crystal, case, functional, remark, ionization energy [eV]
CdSn₅O₆, "2D sheet, ε_biax = -1.6% in plane", DFT (r2SCAN), doubtful, 4.99
YI₃, "2D sheet, with the lattice vectors of NpI₃", PBEsol+U, -, 5.87
ordered PbSe₀.₇₅Te₀.₂₅, 2D sheet, HSEsol, doubtful, 4.64
NpSO₅, "2D sheet, ε_biax = +3.6% in plane", HISS, -, 9.02
MgCl₂, "2D sheet, ε_biax = +1% in plane", DFT (LDA), -, 8.39
ScTeCl, 2D sheet, DFT (LDA), doubtful, 5.48
In2Si2P3Br3, sheet, WC, doubtful, 5.75
WMoS₃Se, "2D sheet, +2% in-plane uniaxial strain perpendicular to the shortest lattice vector", revTPSS, doubtful, 5.89
BiSb₃SeTe₅, "2D sheet, uniaxially strained in-plane by +4%, normal to a shortest lattice vector, remaining dimensions unchanged", DFT (r2SCAN), doubtful, 5.25
ordered PbS₀.₅Se₀.₅, "2D sheet, ε_biax = -0.8% in plane", DFT (r2SCAN), doubtful, 4.40
ScGeBiTe₄, "2D sheet, ε_biax = +0.75% in plane", hybrid DFT (HSE06), doubtful, 6.23
PtO₂, 2D sheet, HSE06@PBE, -, 8.01